First-principles data

WNbInN$_{4}$ [R3] was studied in r2SCAN, where its theoretical density equals 5.26 g/cc, its E$_{hull}$ (compound itself excluded from the hull) equals 196 meV per atom and its energy of cohesion equals 5.58 eV atom⁻¹.

HfY$_{2}$CaSe$_{6}$ [C2] was studied in r2SCAN, where its V/N equals 28.6 Å^3/atom.

Within r2SCAN+rVV10, Zr2S5 [P21/m] is found to have a formation energy per atom of -1.59 eV atom⁻¹.

Within r2SCAN+DMFT at 600 K with a fixed double counting, CoCrP [Pnma] (double counting: fixed, bands: r2scan, kelvin: 600) is found to have a magnetic-ion character at the poorer band edge in DMFT, set to 0 if gapless or if a wide band determines the gap of 0.00 %.

The (211) facet of Fe$_{4}$NbSi$_{2}$ [P4$_{2}$/mnm] was studied in r2SCAN, where its surface formation energy equals 2.09 J/m^2.

The (001) surface of Ba3Mn2As2Te2 [Pnma] was studied in r2SCAN+rVV10, where its surface formation energy equals 0.64 J/m^2.

Within r2SCAN+rVV10, WSn$_{2}$O$_{7}$ [P2$_{1}$/c] is found to have a theoretical density of 7.51 g/cc, an E$_{hull}$ (compound itself excluded from the hull) of 32 meV per atom and an energy of cohesion of 5.60 eV atom⁻¹.

Ni$_{2}$Ge$_{3}$O$_{8}$ [R-3m] was studied in r2SCAN+U, where its V/N equals 10.8 Å^3/atom.

Within r2SCAN, Ni$_{3}$CaSe$_{4}$ [P-6m2] is found to have a formation energy per atom of -0.78 eV atom⁻¹.

K2AuBi [Cmcm] was studied in mBJ, where its theoretical E$_{g}$^dir − E$_{g}$ (mBJ) equals 0.06 eV.

Within r2SCAN, the (001) facet of Ti$_{3}$Ca$_{4}$Sr$_{4}$Ge$_{5}$O$_{24}$ [I4$_{1}$/a] is found to have a surface formation energy of 1.23 J/m^2.

Within r2SCAN+DMFT at 600 K, paramagnetic, Fe$_{3}$Tl$_{2}$CsO$_{6}$ [P2$_{1}$] (double counting: following, kelvin: 600) is found to have a paramagnetic DMFT band gap of 2.0 eV, a largest dynamically screened local magnetic moment along a single axis in the paramagnetic phase (DMFT) of 4.60 μB and a maximum root-mean-square z component of the instantaneous local moment in DMFT of 4.64 μB.